* Pd2Cu2Au7 (space group Immm): r²SCAN volume 17 Å³ per atom